Q: What does an optimally tuned hybrid (PBE-based, with a spin-orbit correction) give for Ruddlesden-Popper Ba₂SnO₄ (I4/mmm)?
A: The computed E_g^dir − E_g (optimally tuned hybrid) is 0.32 eV.

Q: What does r²SCAN+rVV10 give for the (100) facet of Ca₃CdO₄ (Pmmn)?
A: The surface energy is 0.80 J/m².

Task: estimate the r²SCAN result for ScCrTeO₆ (P321) (remark: the magnetic order is undecided).
Answer: magnetic moment 0.11 μB/atom

Q: What does strained cells' stresses (r²SCAN) give for wurtzite-derived orthorhombic ZnSnN₂ (Pna2₁)?
A: The input longitudinal modulus for the AMSET calculation is 245 GPa.

Task: estimate the r²SCAN result for SrNb₂O₆ (C222₁).
Answer: E_form -3.08 eV per atom

Task: estimate the HSE result for SnGe₂O₆ (P4₂/mnm).
Answer: E_form -1.66 eV per atom

Q: What does r²SCAN give for V7Ir (Im-3m)?
A: The E_form is -0.30 eV per atom.

Q: What does r²SCAN give for BaGd2Se4 (Pnma)?
A: The computed bandgap is 1.82 eV.

Task: estimate the r²SCAN result for MnFeGa (Pnma).
Answer: magnetic moment 1.91 μB/atom

Q: What does r²SCAN give for Sr₂Ru₃Ga (R3̄m)?
A: The V/N is 19.5 Å^3/atom.

Task: estimate the r²SCAN+U with independent particles and r²SCAN+U's gap result for SrV4O10 (P-1) (gap: own, wavelength: 633, thickness: 200).
Answer: difference in optical absorption threshold between polarizations 2.02 eV, linear absorption coefficient at a wavelength of 633 nm 10.85 per μm, photovoltaic efficiency limit for an absorber thickness of 200 nm 28.5 % and high-frequency dielectric constant ε_∞ in the independent-particle approximation 6.06

Q: What does r²SCAN give for YTiB₄ (Cmmm)?
A: The E_form is -0.75 eV per atom.

Q: What does r²SCAN give for Sc₂ZrN₃ (Immm)?
A: The r2SCAN superconducting coherence length in the clean limit is 3729 nm, the defect-free London length λ_L with the r2SCAN functional is 41 nm, the λ_ep⟨(ħω)²⟩ with the r²SCAN functional is 891 meV² and the Allen-Dynes logarithmic average frequency ω_ln calculated with the r2SCAN functional is 44.9 meV.

Q: What does r²SCAN+rVV10 give for AgCu₂SbTe₄ (I4̄2m)?
A: The V/N is 29.0 Å^3/atom.

Q: What does DD-r²SCANH with spin-orbit coupling give for Zn2BeO3 (Imm2)?
A: The computed bandgap is 4.83 eV.

Task: estimate the r²SCAN+rVV10 result for RbCaAs (P6₃/mmc).
Answer: E_form -0.87 eV per atom

Task: estimate the phonons alone in r²SCAN, at 300 K result for LaPd₅ (Cmmm).
Answer: conduction-electron mean free path at 300 K calculated with r2SCAN plus any correction for spin-orbit interaction 19.7 nm and phonon contribution to the electrical resistivity at 300 K at the r2SCAN level, with any spin-orbit coupling (SOC) correction included 11.27 micro-ohm cm

Q: What does r²SCAN+rVV10 give for Mg2CdTe3 (I-4m2)?
A: The magnetic moment is 0.00 μB/atom.

Task: estimate the Eliashberg theory (on r²SCAN's linear response, with PBEsol's spin-orbit correction) result for Ta3Te2 (I4/mmm).
Answer: product λ⟨ω²⟩ of EPC constant and mean square phonon frequency 102.6 meV² and ω_log (r2SCAN, with any SOC correction) 11.8 meV

Task: estimate the r²SCAN+U result for CrBO3 (R-3c).
Answer: ρ 4.24 g/cm^3 and energy above the lowest-energy combination of other phases -46 meV atom⁻¹

Q: What does HSE give for HfH₂S (P3̄m1)?
A: The computed lowest direct bandgap is 1.73 eV.

Q: What does r²SCAN give for B₂AsP (I4̄2d)?
A: The maximum directional lattice thermal conductivity at 300 K from the Boltzmann transport equation with r2SCAN is 263.23 W m⁻¹ K⁻¹.

Q: What does HSE give for SrLu2S4 (Pnma)?
A: The computed bandgap is 2.67 eV.

Task: estimate the DD-r²SCANH with spin-orbit coupling result for ZrSi₂O₆ (C2/c).
Answer: DD-r²SCANH direct–fundamental gap difference E_g,dir − E_g 0.11 eV